DFT results

Ti2CN [P4/mmm], +1% uniaxial strain along [100]
functional: PET-OMat-S (machine-learned potential)
energy relative to the unstrained cell: 1.256 meV/atom
uniaxial stress, positive in tension: 4.068 GPa

SnSSe [Cm], +1% biaxial strain in the (001) plane
functional: PBE+D3(BJ)
energy relative to the unstrained cell: 0.995 meV/atom
mean in-plane stress, positive in tension: 0.693 GPa

monoclinic Pb$_{6}$SSe$_{2}$Te$_{3}$ [C2], +1.6% biaxial strain in the (100) plane
functional: GFN1-xTB (tight binding)
energy relative to the unstrained cell: 3.593 meV/atom
mean in-plane stress, positive in tension: 1.104 GPa

PtSSe, sheet, +1.2% biaxial strain in its plane
functional: PBEsol
energy relative to the unstrained cell: 3.336 meV/atom
mean in-plane stress, positive in tension: 1.206 N/m